Compound & Symmetry & System & Theory & Remark & Result \\
\hline
soda niter (NaNO₃) & - & mercury dopant on a sodium site (Hg_Na), 1 in every 8 substituted & r2SCAN & - & net spin magnetisation per cell 0.997 μ_B; largest on-site spin moment 0.415 μ_B \\
Al2GeSiO7 & Cm & (010) surface, 7.9 Å film & rigid-ion Morse (force field) & - & γ_surf 2.41 J/m2 \\
BaZrAl4Si3Ge & Pm & - & PBE & - & heat of formation -0.20 eV atom⁻¹ \\
ordered Al₀.₇₅In₀.₂₅Sb₀.₇₅As₀.₂₅ & R3m, rhombohedral & - & revPBE+D3(BJ) & - & effective mass of electrons 0.15 m_0 \\
Sr₂CuO₃ & Immm, orthorhombic & yttrium dopant on a strontium site (Y_Sr), 25% Y doping & PBEsol & - & a 3.407 Å; b 3.854 Å; cell parameter along the c axis 12.73 Å; doped-site bond distance d_avg, averaged over the 7 nearest neighbours 2.463 Å; atomic volume change ΔΩ/Ω0 -1.885 % \\
chalcopyrite CuBSe₂ & - & - & PET-OMat-S (machine-learned potential) & - & average volume per atom 17.2 A^3/atom \\
CoTe₂ & Pnnm, orthorhombic & neutral interstitial carbon (Cᵢ), 24-atom supercell, Te-rich conditions & PET-OMat-S (machine-learned potential) & - & formation energy E_f 3.93 eV \\
RuTe₂ & - & (010) film, thickness: approx. 13 Å & PBE & - & electron work function 4.61 eV \\
Hf₂CN & R3̄m, rhombohedral & neutral vacant carbon site (Vac_C), 28 atoms per supercell & r2SCAN & - & density of states N(E) averaged over approximately EF ± 0.4 eV 0.238 states/eV per atom \\
ordered ZnIn₀.₅Al₁.₅O₄ & P1, triclinic & neutral vacant aluminum site (Vac_Al) (site 1 of 3), 28 atoms per supercell & BLYP+D3 & - & net spin magnetisation per cell 3 μ_B; largest on-site spin moment 0.556 μ_B \\
LaTaO4 & P2/c & (010) surface, 17.0 Å film & PBEsol & - & electron affinity 2.99 eV \\
BaZn2As2 & - & (101) film, about 12 Å thick (on the ordered crystal's own axes), with Bi for the outermost As & HSE06 & - & computed band gap 0.00 eV \\
CoNiGeSi & Pmn21 & (010) surface, 10.5 Å film & PBEsol & - & γ_surf 2.42 J/m2 \\
ordered MoS₀.₅SeTe₀.₅ & P2₁/m, monoclinic & sheet, 1-layer & PET-MAD-S 1.6+D3(BJ) (machine-learned potential) & - & heat of formation -0.63 eV atom⁻¹ \\
Si₃Ge₂Sn(112̄0) & P3m1, trigonal & 8.1 Å thick hydrogen-passivated film & PBE & - & γ (relative to bulk and molecular H₂) 0.140 J/m2 \\
Ga₂AlPAs₂ & P3m1, trigonal & - & PBE & - & effective mass of electrons 0.07 m_0 \\
white tin (Sn) & - & (100) facet, 5.9 Å thick & LDA & - & density of states N(E) averaged over approximately EF ± 0.2 eV 0.588 states/eV per atom \\
AgTiGe & - & (10-10) film, slab thickness of about 12 Å, indexed in the ordered cell, Ag atoms nearest the surface replaced with Zn & PBE & - & electron work function 4.06 eV \\
alpha-SnO & P4/nmm, tetragonal & sheet, 1-layer & PBE+D3(BJ) & - & cleaving energy 0.55 J/m2 \\
bütschliite K₂CaC₂O₆ & - & barium dopant on a potassium site (Ba_K), 1 in every 8 substituted & r2SCAN & doubtful: the moment doesn't fit the electron count, so bands are partly filled on this k-mesh & net spin magnetisation per cell 0.750 μ_B; largest on-site spin moment 0.067 μ_B \\
RuGeO₄(010) & Cmmm, orthorhombic & 6.3 Å thick & PBE & doubtful & electron work function 6.16 eV \\
LiMnNbO₄ & P4₃22, tetragonal & neutral antisite lithium on the manganese sublattice (Li_Mn), 28 atoms per supercell & r2SCAN & - & net spin magnetisation per cell 14 μ_B; largest on-site spin moment 4.464 μ_B \\
ordered Hf₀.₅Ti₀.₅O₂(100) & I4̄m2, tetragonal & 3.9 Å thick & PBE+U & - & electron affinity 3.39 eV \\
PbGeC₂ & P3m1, trigonal & neutral vacant lead site (Vac_Pb) (site 1 of 2), 32 atoms per supercell & B3LYP & doubtful: a missing or small moment may come from starting with too little spin, or none & computed electronic gap between occupied and empty levels 0.000 eV; net spin magnetisation per cell 0.000 μ_B; largest on-site spin moment 0.000 μ_B \\
B1 LiBr & - & neutral vacant bromine site (Vac_Br), 54-atom supercell, Li-rich conditions & SevenNet-0 (machine-learned potential) & - & formation energy E_f -1.15 eV \\
SnPtS₂TeSe & - & sheet & PET-OMat-S (machine-learned potential) & - & ΔE_mix vs. isostructural 2D SnPtS₂Se₂ and 2D SnPtS₂Te₂ 3.160 meV atom⁻¹ \\
MnCoNi6 & P4/mmm & - & PBEsol & - & heat of formation -0.03 eV atom⁻¹ \\
Rb₂NiTe₂(010) & Immm, orthorhombic & 16.3 Å thick & PBE & - & ionization potential (IP) 3.55 eV \\
SnSb(100) & I4̄m2, tetragonal & 11.9 Å thick & PBEsol & - & electron work function 4.32 eV \\
zincblende Sn₀.₅Ge₀.₅ & - & - & SevenNet-0 (machine-learned potential) & - & heat of formation 0.04 eV atom⁻¹ \\
ZrSnSe₄ & C2/m, monoclinic & sheet, 2-layer slab & PBE+D3(BJ) & - & density of states N(E) averaged over approximately EF ± 0.2 eV 0.228 states/eV per atom \\
Ga₂AlP₃(112̄0) & P3m1, trigonal & 7.7 Å thick & PET-MAD-S 1.6 (machine-learned potential) & - & γ_surf 0.92 J/m2 \\